Computed values

formula & space group & system & theory & remark & Voronoi spin population of the atom [electrons] \\
\hline
zinc-blende gallium(III) arsenide & F-43m & N–O defect pair (N_{As}–O_{As}), charge 0, spin 1/2, about Cs symmetry, nucleus: As with 4 Ga at 2.45 to 2.46 Å, 6.28 Å from the atom with the most spin, mean of 2 alike & PBEsol on HSE06 geometries & this charge is never the stable one & 0.016 \\